{"formula": "short-circuited RuO2(101)/AlN(0001)/RuO2(101) capacitor with a wurtzite film and O-terminated electrodes", "case": "8 cation planes thick, rutile RuO2 strained to fit the film, single domain, polarized from bottom to top, with one N moved from the film's outermost layer into the electrode at the bottom interface, one per 50 Å², neutral cell", "xc": "LDA on r2SCAN+rVV10 geometries", "remark": "not checked against measurements; an electrode reconstructed; the vacancy moved or changed its form; the defect may be spread over several sites", "energy to move that N into the electrode [eV]": -1.43}
{"formula": "interstitial O in amorphous In-Ga-Zn oxide (In:Ga:Zn = 1:3:6)", "case": "at a site where it rests at charge 0 as a peroxide ion, with O bonded to Zn at 1.96 Å, Zn at 1.98 Å, and O bonded to Zn at 2.01 Å, Zn at 2.07 Å, Fermi level at the conduction band minimum, against ½O2", "xc": "DD-PBE0", "remark": "a learned potential made the glass; not checked against measurements, and a related check on crystals missed; a single hole may be bound too weakly; one site in one model", "formation energy (charge -1) [eV]": -0.36}
{"formula": "*CH3CH(CH3)OH → *CH3C(CH3)OH + *H on CH2CHCH2*-precovered Rh(111), 3.0 CH2CHCH2* nm⁻²", "case": "slab area 1.01 × 10⁻¹⁴ cm² per cell", "xc": "optB88-vdW//rev-vdW-DF2", "remark": "the same calculation in rev-vdW-DF2 missed its lab check on clean surfaces' barriers; it binds differently on the clean surface", "energy of the transition state less that on the clean surface, both relative to the gas [eV]": 0.41}
{"formula": "4H-SiC", "case": "boron-germanium pair (B_C–Ge_Si), 4H polytype, charge 0, spin 1/2, on the hexagonal site of Si and the quasi-cubic site of C, about C1 symmetry, nucleus: Si with 3 C at 1.87 to 1.90 Å and 1 B at 1.98 Å, 1.98 Å from the atom with the most spin", "xc": "DD-PBE0 on HSE06 geometries", "remark": "the isotropic part lacks core polarization", "isotropic ²⁹Si hyperfine coupling a [MHz]": -19.9, "axial ²⁹Si hyperfine coupling b (A∥ = a + 2b) [MHz]": -17.7}
{"formula": "hydroxylated monoclinic HfO2(-111), with 2.3 terminal OH and 2.3 bridging OH per nm²", "case": "band of the rock of CH3 bonded to Si (the higher in wavenumber of 2 such; 3 modes per cell) at the reacting site after the step O-H* + SiMe3(NMe2) → O-SiMe3* + HNMe2, 1.3 nm² cell", "xc": "GGA-PBEsol", "remark": "not checked against measurements; the product may have lower forms; rough, from few k-points", "infrared intensity (per cell, summed over both in-plane directions) [km/mol]": 340}
{"formula": "(100)-oriented Si slab with a 2×1 reconstruction and every dimer atom singly terminated by F", "case": "one impact of a neutral 25 eV Xe atom, impinging normally, impact parameters 1.31 Å (Si, 2.5 Å below the top) and 0.63 Å (Si, 3.9 Å below the top), slab 0 K, at the peak-force instant for the projectile", "xc": "PBEsol on r2SCAN geometries", "remark": "not checked against measurements; one trajectory, not a mean", "potential energy (relative to the slab at rest and the projectile far away) [eV]": 9.07}
{"formula": "amorphous InGaZnO4 (cooled at 3 K/ps)", "case": "In atom (bonded to 5 O; 3.78 Å from the defect) at an O vacancy with one H 2.4 Å away (charge -1; as H on metal; the missing O was bonded to 2 Ga and 1 Zn; the metals nearest to the vacant site are Zn at 1.4 Å, Ga at 1.4 Å, Ga at 2.0 Å, Zn at 3.4 Å and Zn at 3.7 Å)", "xc": "HSE06 on r2SCAN geometries", "remark": "such values missed their lab check, which had only other elements; a learned potential made the glass; it may ionize in a larger cell; metals trap two of the electrons, and in HSE06 such forms are almost never as stable as charge +1", "quadrupole coupling C_Q of ¹¹⁵In [MHz]": -145}
{"formula": "surface reaction SiHCl3* → SiCl3* + H* on the (110) face of CsCl-type RuSi with mixed Ru–Si termination and 2.1 preadsorbed C(CH2)3 per nm²", "case": "0.97 nm² cell, tmm: trimethylenemethane", "xc": "harmonic transition-state theory on RPBE//rev-vdW-DF2", "remark": "it may split as it lands; a lower path may have been missed; may be too fast, as any rise to the separated fragments isn't counted; the reactant is unbound in this method, so this means little", "log10 of the forward rate constant in s⁻¹ (200 °C)": 7.0, "log10 of the forward rate constant in s⁻¹ (300 °C)": 7.9, "log10 of the forward rate constant in s⁻¹ (400 °C)": 8.5}
{"formula": "wurtzite AlN", "case": "magnesium-magnesium pair (Mg_Al–Mg_Al), charge +1, spin 3/2, about C1 symmetry, nucleus: Al with 4 N at 1.86 to 1.91 Å, 3.74 Å from the atom with the most spin", "xc": "PBEsol on HSE06 geometries", "remark": "not a gapped ground state in this method", "quadrupole coupling eQVzz/h of ²⁷Al [MHz]": 3.63, "net spin on the atom (in its Voronoi cell) [electrons]": 0.002}
{"formula": "gas-phase silylation Ti(N(CH3)2)2Cl2 + Si2H6 → Ti(N(CH3)2)(SiH3)Cl2 + SiH3N(CH3)2", "xc": "r2SCAN-D4//ωB97X-D3(BJ)", "remark": "not checked against measurements", "activation enthalpy at 298 K (from separated reactants, singlet path) [kJ/mol]": 103.2}
{"formula": "*IrF6 → *IrF5 + *F on CO*-precovered Ir(111), 5.8 CO* nm⁻²", "case": "slab area 1.03 × 10⁻¹⁴ cm² per cell", "xc": "harmonic transition-state theory on optB88-vdW//rev-vdW-DF2", "remark": "the same calculation in rev-vdW-DF2 missed its lab check on clean surfaces' barriers; may be too fast, as any rise to the separated fragments isn't counted", "log10 of the forward rate constant in s⁻¹ (200 °C)": 11.6, "log10 of the forward rate constant in s⁻¹ (300 °C)": 11.8, "log10 of the forward rate constant in s⁻¹ (400 °C)": 12.0, "log10 of the reaction probability per collision from the gas (300 °C, if the layer doesn't block it)": 0.0}
{"formula": "AlSb", "sg": "F-43m", "case": "interstitial Au", "xc": "r2SCAN+rVV10", "remark": "this charge state isn't settled", "Bader charge of the Au atom (defect charge +1) [e]": -0.99, "Bader charge of the Au atom (defect charge -1) [e]": -1.37}